Computed values

compound  space group  system  theory  remark  calculated lowest direct bandgap [eV]
Pb4CdS3Se2  R3m  (11-20) surface, 6.2 Å film  LDA  doubtful: the cell's symmetry or starting geometry may have kept it from a lower structure  0.764
ordered MoSe$_{0.5}$Te$_{1.5}$  No. 10  two-dimensional crystal, 1-layer-thick film  HSE12  -  1.743